Simulation summary

a-InGaZnO<sub>4</sub> model prepared by cooling at 3 K/ps, O atom (neighbours Ga at 1.85 Å (which has 4 O), Ga at 1.88 Å (3 O), In at 2.37 Å (6 O), In at 2.62 Å (6 O); 3.55 Å from the defect) at an O vacancy holding one H (charge 0; as H on metal; the missing O was bonded to 3 Ga; nearest metals Ga at 1.7 Å, Ga at 1.9 Å, Ga at 2.2 Å, Ga at 3.0 Å and Zn at 3.4 Å) / r2SCAN meta-GGA (remark: not checked against measurements; a learned potential made the glass; this form is never the stable one in HSE06) / isotropic ¹⁷O hyperfine coupling -48.8 MHz / principal ¹⁷O hyperfine value (smallest in size) -37.0 MHz / principal ¹⁷O hyperfine value (middle in size) -37.3 MHz / principal ¹⁷O hyperfine value (largest in size) -72.2 MHz